{"compound": "HgZn6O7", "space_group": "R3", "method": "r2SCAN", "largest longitudinal piezoelectric stress coefficient [C/m²]": 1.25, "largest longitudinal piezoelectric strain coefficient [pC/N]": 12.1, "largest longitudinal piezoelectric voltage coefficient [mV m/N]": 88.4, "largest piezoelectric shear coefficient [pC/N]": 20.9, "hydrostatic piezoelectric coefficient [pC/N]": 0.9, "largest coupling of a longitudinal thickness vibration [%]": 6.1}